r²SCAN gives neutral boron at an interstitial site (B_{i}) in Ti3O (space group P-31c) (Ti-rich limit, 48-atom supercell) a formation enthalpy of -0.69 eV.
TPSS predicts that a neutral H interstitial in AlIn3S6 (space group R3) (30-atom cell, from the pure elements) (remark: doubtful: it includes the strain energy of another functional's geometry) has a formation enthalpy of 1.42 eV.
rev-vdW-DF2 gives the neutral molybdenum self-interstitial (Mo_{i}) in W3MoS2Se6 (space group Cm) (supercell size: 24 atoms, reference: pure elements) a formation enthalpy of 3.57 eV.
LAK predicts that neutral silicon on the tantalum site (Si_{Ta}) in TaSiAs (space group P4/nmm) (supercell size: 24 atoms, reference: pure elements) (remark: doubtful: it includes the strain energy of another functional's geometry) has a formation enthalpy of 5.04 eV.
GGA-PBE gives the neutral strontium vacancy (V_{Sr}) (site 2 of 2) in Sr3ZrTi2O9 (space group P-3m1) (supercell size: 30 atoms, reference: pure elements) (remark: doubtful: it includes the strain energy of another functional's geometry) a formation enthalpy of 8.16 eV.
r²SCAN predicts that the neutral oxygen vacancy (V_{O}) (site 4 of 4) in a sheet of W4S3O5 (supercell size: 36 atoms, reference: pure elements) has a formation enthalpy of 4.55 eV.
GGA-PBE predicts that neutral phosphorus on the indium site (P_{In}) (next to 4 P) in In2PSb (space group P-4m2) (supercell size: 32 atoms, reference: pure elements) (remark: doubtful: it includes the strain energy of another functional's geometry) has a formation enthalpy of 1.67 eV.
rSCAN gives neutral antimony on the arsenic site (Sb_{As}) in Sb2AsS2 (space group C2/m) (supercell size: 30 atoms, reference: pure elements) (remark: doubtful: it includes the strain energy of another functional's geometry) a formation enthalpy of 0.16 eV.
GGA-PBEsol gives the neutral silicon vacancy (V_{Si}) (site 1 of 3) in Ge5Si3 (space group P3m1) (Ge-rich limit, 32-atom supercell) (remark: doubtful) a formation enthalpy of 2.21 eV.
GGA-PBE gives neutral platinum on the tellurium site (Pt_{Te}) in a sheet of Pt2Se3Te (supercell size: 24 atoms, reference: pure elements) (remark: doubtful: it includes the strain energy of another functional's geometry) a formation enthalpy of 0.97 eV.
LAK gives a neutral Hf vacancy in HfZr2CN2 (space group P3m1) (24-atom cell, from the pure elements) (remark: doubtful: it includes the strain energy of another functional's geometry) a formation enthalpy of 4.42 eV.
GGA-PBE gives a neutral Sc vacancy in ScCuOTe (space group Pmm2) (32-atom cell, from the pure elements) a formation enthalpy of 5.19 eV.
SevenNet-l3i5 (machine-learned potential) predicts that the neutral germanium vacancy (V_{Ge}) (next to 4 Ge) in Ge7C (space group P-43m) (Ge-rich limit, 32-atom supercell) has a formation enthalpy of 0.67 eV.
GGA-PBEsol predicts that the neutral carbon vacancy (V_{C}) (site 1 of 5) in SnSi4C5 (space group Cm) (supercell size: 30 atoms, reference: pure elements) has a formation enthalpy of 4.46 eV.
r²SCAN predicts that neutral titanium on the tantalum site (Ti_{Ta}) in TiNb2TaC4 (space group P2/m) (supercell size: 32 atoms, reference: pure elements) has a formation enthalpy of -0.67 eV.
PBE+D4 gives the neutral iodine vacancy (V_{I}) (2-fold site) in LiAuI4 (space group P2_1/c) (supercell size: 24 atoms, reference: pure elements) (remark: doubtful: it includes the strain energy of another functional's geometry) a formation enthalpy of 1.56 eV.